We ran r2SCAN+rVV10 on Al2CS (#164) and found that its volume is 15.4 Å³ per atom.
We ran the study of a defect (r2SCAN+rVV10, against HSE06's band edges) on C on As's site in luzonite-type In3GaAs4 (P-43m) and found that its defect's formation energy in mid-gap, under the growth that favours it is 2.39 eV.
We ran PBEsol on the (211) surface of Ti6AlSb (Pm-3) and found that its work function is 3.79 eV.
We ran r2SCAN on Sr24CrHf3O32 (P4/mmm) and found that its bulk modulus is 95 GPa.
When HgCd3Se4 (P-43m) is calculated with r2SCAN+rVV10, the density is 6.20 g/cm³, the energy above competing phases is 9 meV/atom and the cohesive energy is 2.53 eV/atom.
When the (113) surface of TaNi6Ga (P4/mmm) (no spin) is calculated with PBEsol, the surface energy is 2.55 J/m².
We ran r2SCAN on the (11-20) surface of wurtzite ZnS (P63mc) and found that its ionization potential is 6.38 eV. As measured, ZnS (phase not stated) has an ionisation energy of 7.6 eV.
When the Zr2RhCu(011) surface (#11) is calculated with RPA, on RPBE's structures, the adsorption energy of CO in the RPA is -1.85 eV.
When the WAlSi(0001) surface (#153) is calculated with LDA, the work function is 4.56 eV.
We ran r2SCAN on Hf3GeO8 (I-42m) and found that its electronic permittivity by r2SCAN is 4.53.
When the Rh2SnBi(21-30) surface (#187) is calculated with r2SCAN, the surface energy is 1.20 J/m².
When CdIn4Sb4Se (R3m) is calculated with r2SCAN+rVV10, the density is 5.62 g/cm³, the energy above competing phases is 20 meV/atom and the cohesive energy is 2.85 eV/atom.